formula & functional & remark & result \\
\hline
SiAlO$_x$N$_y$ glass (Si:Al = 55:45, O:N = 80:20) & r²SCAN+rVV10 & a learned potential made the glass & density 2.740 g/cc; E-modulus 121 GPa; average coordination number of the cations 4.18; mean bond length 1.738 Å; formation energy E$_f$ -2.61 eV per atom \\
non-crystalline B$_{24}$Fe$_{76}$ & DFT-r2SCAN & a learned potential made the glass & density 7.269 g/cc; average coordination number Z 12.1; mean bond length 2.452 Å; formation energy E$_f$ 0.00625 eV per atom \\
SiLaZrO$_x$N$_y$ glass (Si:La:Zr = 50:35:15, O:N = 92:8) & r²SCAN+rVV10 & a learned potential made the glass & density 4.506 g/cc; E-modulus 85.1 GPa; average coordination number of the cations 5.51; mean bond length 2.147 Å; formation energy E$_f$ -3.21 eV per atom \\
Ta$_{0.77}$Ti$_{0.23}$O$_{2.385}$ glass & r²SCAN+rVV10 & a learned potential made the glass & density 6.891 g/cc; E-modulus 97.3 GPa; average coordination number of the cations 5.66; mean bond length 1.952 Å; formation energy E$_f$ -3.08 eV per atom \\
non-crystalline Al$_{17}$Co$_{66}$Hf$_{17}$ & DFT-r2SCAN & a learned potential made the glass & density 9.380 g/cc; average coordination number Z 12.4; mean bond length 2.643 Å; formation energy E$_f$ -0.151 eV per atom \\
non-crystalline B$_{14}$Fe$_{86}$ & DFT-r2SCAN & a learned potential made the glass & density 7.448 g/cc; average coordination number Z 12.4; mean bond length 2.507 Å; formation energy E$_f$ 0.0691 eV per atom \\
non-crystalline B$_{16}$Co$_{84}$ & DFT-r2SCAN & a learned potential made the glass & density 8.495 g/cc; average coordination number Z 12.2; mean bond length 2.424 Å; formation energy E$_f$ 0.0596 eV per atom \\
amorphous Sb43Ag7Se50 & r²SCAN+rVV10 & a learned potential made the glass & density 5.538 g/cc; E-modulus 22.1 GPa; average coordination number Z 2.90; mean bond length 2.697 Å; formation energy E$_f$ -0.124 eV per atom \\
SiAlBYO$_x$N$_y$ glass (Si:Al:B:Y = 63:22:10:5, O:N = 37:63) & r²SCAN+rVV10 & a learned potential made the glass & density 3.017 g/cc; E-modulus 172 GPa; average coordination number of the cations 4.08; mean bond length 1.778 Å; formation energy E$_f$ -1.79 eV per atom \\
B$_{0.68}$Y$_{0.17}$Si$_{0.15}$O$_{1.575}$ glass & r²SCAN+rVV10 & a learned potential made the glass & density 2.802 g/cc; E-modulus 58.7 GPa; average coordination number of the cations 3.89; mean bond length 1.708 Å; formation energy E$_f$ -2.84 eV per atom \\
non-crystalline Ni$_{38}$P$_{12}$W$_{50}$ & DFT-r2SCAN & a learned potential made the glass & density 14.52 g/cc; average coordination number Z 12.2; mean bond length 2.670 Å; formation energy E$_f$ 0.0660 eV per atom \\
non-crystalline Au$_{25}$Cu$_{55}$La$_{20}$ & DFT-r2SCAN & a learned potential made the glass & density 10.13 g/cc; average coordination number Z 11.5; mean bond length 2.898 Å; formation energy E$_f$ -0.294 eV per atom \\
non-crystalline Co$_{78}$P$_{22}$ & DFT-r2SCAN & a learned potential made the glass & density 8.051 g/cc; average coordination number Z 11.9; mean bond length 2.481 Å; formation energy E$_f$ -0.125 eV per atom \\
amorphous La50Zr31Hf19 oxynitride with 12% N & r²SCAN+rVV10 & a learned potential made the glass & density 6.561 g/cc; E-modulus 106 GPa; average coordination number of the cations 6.35; mean bond length 2.317 Å; formation energy E$_f$ -3.46 eV per atom \\
HfSiO$_x$N$_y$ glass (Hf:Si = 86:14, O:N = 50:50) & r²SCAN+rVV10 & a learned potential made the glass & density 9.259 g/cc; E-modulus 160 GPa; average coordination number of the cations 5.70; mean bond length 2.097 Å; formation energy E$_f$ -2.60 eV per atom \\
La$_{0.61}$Ti$_{0.39}$O$_{1.695}$ glass & r²SCAN+rVV10 & a learned potential made the glass & density 5.553 g/cc; E-modulus 93.5 GPa; average coordination number of the cations 6.48; mean bond length 2.316 Å; formation energy E$_f$ -3.64 eV per atom \\
non-crystalline B$_6$C$_7$Co$_{70}$P$_{17}$ & DFT-r2SCAN & a learned potential made the glass & density 7.768 g/cc; average coordination number Z 11.1; mean bond length 2.399 Å; formation energy E$_f$ -0.0187 eV per atom \\
As$_{22}$Ge$_{37}$S$_{11}$Se$_{30}$ glass & r²SCAN+rVV10 & a learned potential made the glass & density 4.429 g/cc; E-modulus 27.9 GPa; average coordination number Z 2.95; mean bond length 2.426 Å; formation energy E$_f$ -0.0888 eV per atom \\
Ta$_{0.95}$Ge$_{0.05}$O$_{2.475}$ glass & r²SCAN+rVV10 & a learned potential made the glass & density 7.176 g/cc; E-modulus 90.4 GPa; average coordination number of the cations 5.52; mean bond length 1.942 Å; formation energy E$_f$ -2.96 eV per atom \\
Ge$_{15}$S$_{36}$Se$_5$Te$_{44}$ glass & r²SCAN+rVV10 & a learned potential made the glass & density 4.307 g/cc; E-modulus 17.3 GPa; average coordination number Z 2.37; mean bond length 2.470 Å; formation energy E$_f$ -0.0549 eV per atom \\
amorphous Ti69Bi31 oxide & r²SCAN+rVV10 & a learned potential made the glass & density 5.755 g/cc; E-modulus 91.1 GPa; average coordination number of the cations 5.74; mean bond length 2.073 Å; formation energy E$_f$ -2.79 eV per atom \\
amorphous Hf50Ti30Zr20 oxide & r²SCAN+rVV10 & a learned potential made the glass & density 7.021 g/cc; E-modulus 133 GPa; average coordination number of the cations 6.17; mean bond length 2.068 Å; formation energy E$_f$ -3.58 eV per atom \\
AlSiYBO$_x$N$_y$ glass (Al:Si:Y:B = 45:25:25:5, O:N = 85:15) & r²SCAN+rVV10 & a learned potential made the glass & density 3.578 g/cc; E-modulus 118 GPa; average coordination number of the cations 4.74; mean bond length 1.949 Å; formation energy E$_f$ -2.97 eV per atom \\
amorphous As44Ge15S41 & a learned potential & - & density 3.450 g/cc; number density 36.44 atoms/nm³; MCN 2.743 \\